Calculated properties

Ba2Ir2AgRhB4 in C222, orthorhombic was studied in DFT (r2SCAN), where its calculated electronic band gap equals 0.0 eV.
Within hybrid DFT (HSE06), Ta3Pt4Cu in Pmmm, orthorhombic is found to have a calculated electronic band gap of 0.0 eV.
Sc4La3BiO12 in P1, triclinic (biaxially strained by -2% in the (001) plane) was studied in mBEEF, where its calculated electronic band gap equals 3.8 eV.
Cu6ZnAl in P-6m2 was studied in hybrid DFT (HSE06), where its calculated electronic band gap equals 0.0 eV.